Computed values

Mg₄HgAl₂Te₈ (space group I-4m2) | r²SCAN+rVV10 | largest principal effective mass of holes 1.79 m0 | vertical energy spacing from the valence band edge to the next band below 0.12 eV | smallest separation ΔE_min to the next band for near-edge hole states 0.00 eV | energy separation between the VBM and the opposite-spin valence band edge 0.00 eV